According to RPA@r²SCAN, Mg3ZnO4 (R-3m) has a ΔE (vs. Pm-3m phase) of -2.57 meV/atom.
According to PET-MAD-S 1.6 (machine-learned potential), intermetallic AlTiZnGa (Pmmm, orthorhombic) has a lowest optical phonon frequency at Γ (imaginary shown as negative) of 147.2 cm⁻¹.
According to DFT (PBEsol), KZrF5 (Immm) (-0.5% biaxial strain in the (001) plane) has an E_strained − E_unstrained of 0.334 meV/atom and a direction-averaged in-plane stress σ_ip (positive for tension) of -0.538 GPa.
According to PET-OMat-S (machine-learned potential), MgCd4SeTe4 (Imm2, orthorhombic) has a K_0 of 36 GPa.